Computed values

TiRh4Al5 (P4/mmm), -1.5% (001) biaxial strain by r²SCAN → strain normal to the (001) plane 1.937 %
Li2SrNb2O7 (I4/mmm), +1% biaxial strain in the (001) plane by HSE → strain normal to the (001) plane -1.335 %